First-principles data

compound & system & method & remark & segregation energy at the most favorable segregation site, referenced to the lowest-energy bulk Mo site (negative means segregation is favorable) [eV] \\
\hline
C at the Σ = 9 (221)[1$\bar{1}$0] symmetric tilt grain boundary in bcc Mo & boundary loaded with 1.12 solute atoms per nm² & PBEsol & the same calculation in r2SCAN missed its lab check & -2.19 \\